First-principles data

r2SCAN predicts that the Ba-Sr-Pd-Sn compound BaSrPd₄Sn₂ [P6̄m2, No. 187] has a volume of 25.0 Å³/atom.